Simulation summary

formula	space group	theory	density [g/cm³]	energy above competing phases [meV/atom]
Li₁₁Ni₄Te₃O₁₉	P1, triclinic	r²SCAN+U	4.74	43